Calculated properties

Q: What does a mean-field microkinetic model on r2SCAN+rVV10//rev-vdW-DF2 (worse than guessing on published processes) give for Cu thermal ALD on the Cu(111) surface with Cu(acac)2 as the precursor and Al(CH3)3 as the co-reactant (doses: 10 Pa for 2 s then 100 Pa for 10 s, with 5 s purges, acac: acetylacetonate) (remark: this model missed its lab check; the precursor already loosens a ligand as it lands; the model has no sink for the precursor's carbon, so any that stays limits growth; the cycles deposit an excess of the co-reactant's metal, off the film's composition, with solid Al2O3 favoured; the co-reactant alone keeps depositing its own metal)?
A: The net number of Cu atoms deposited per unit area per cycle at 400 °C is 3.7 atoms/nm².